Within DFT-PBEsol, hexagonal Nb4Fe2Ge (P6/mmm) is found to have a volume per atom of 14.8 Å³/atom.